Calculated properties

Calculations on Σ3 (111)[1-10] symmetric tilt grain boundary of CsCl-structured RuAl with substitutional Mn on Al sites (with 1.62 solute atoms per square nanometre) with RPBE (remark: not checked against measurements; the solute's site lies off the boundary plane) yield a segregation energy from the same sort of site in bulk RuAl (negative if bound) at the most stable site of 0.04 eV.